tetragonal LaVO4 (I41/amd), Ti substituting for V, 1 in 6
functional: PBEsol
net μ$_{spin}$ per cell: 1 Bohr magnetons
maximum site-projected spin moment: 0.136 Bohr magnetons

Li$_{3}$H$_{3}$N$_{2}$ (Pm), neutral nitrogen self-interstitial, supercell of 32 atoms
functional: PBEsol+SOC
net μ$_{spin}$ per cell: 1 Bohr magnetons
maximum site-projected spin moment: 0.344 Bohr magnetons
largest absolute orbital contribution to an atom's magnetic moment: 0.000 Bohr magnetons

α-germanium monotelluride (R3m), molybdenum on the germanium site, 1 out of 16
functional: PBEsol
net μ$_{spin}$ per cell: 2.023 Bohr magnetons
maximum site-projected spin moment: 1.570 Bohr magnetons

CsKPdH4 (I-4m2), Sr substituting for Cs, 1 in 4
functional: HSE06
remark: doubtful
net μ$_{spin}$ per cell: 0.250 Bohr magnetons
maximum site-projected spin moment: 0.014 Bohr magnetons

tetragonal Ti2WAgAl8 (P4mm), point defect Cd_{Al} (next to 8 Al and 4 W), 1/16 substitution
functional: r2SCAN
remark: doubtful: two programs disagree under PBEsol
net μ$_{spin}$ per cell: 0.000 Bohr magnetons

3R-copper(I) aluminate, tungsten on the aluminum site, 1 out of 13
functional: PBEsol
net μ$_{spin}$ per cell: 3 Bohr magnetons

In$_{6}$Ga$_{2}$P$_{3}$As$_{5}$ (P1), neutral vacant arsenic site (site 2 of 5), supercell of 32 atoms
functional: optB88-vdW
remark: doubtful
net μ$_{spin}$ per cell: 0.001 Bohr magnetons
maximum site-projected spin moment: 0.000 Bohr magnetons

α-V2O5 (Pmmn), Cu substituting for V, 1 in 8
functional: optB88-vdW
net μ$_{spin}$ per cell: 2.003 Bohr magnetons
maximum site-projected spin moment: 1.123 Bohr magnetons

AlB$_{2}$N$_{3}$ (P6$_{3}$mc), zinc on the aluminum site, Zn doping level: 12.5%
functional: MS0
remark: doubtful
net μ$_{spin}$ per cell: 1 Bohr magnetons
maximum site-projected spin moment: 0.225 Bohr magnetons

Co$_{3}$Zn (P$\bar{6}$m2), neutral vacant zinc site, supercell of 36 atoms
functional: r²SCAN+rVV10
remark: doubtful
net μ$_{spin}$ per cell: 47.43 Bohr magnetons

sulfuric anhydride (P2$_{1}$/c), tin on the sulfur site, 1 out of 8
functional: PBEsol+SOC
net μ$_{spin}$ per cell: 2 Bohr magnetons
maximum site-projected spin moment: 0.727 Bohr magnetons
largest absolute orbital contribution to an atom's magnetic moment: 0.015 Bohr magnetons

beta-BaV$_{2}$P$_{4}$O$_{14}$, titanium on the vanadium site, 1 out of 4
functional: r2SCAN
net μ$_{spin}$ per cell: 7 Bohr magnetons
maximum site-projected spin moment: 2.034 Bohr magnetons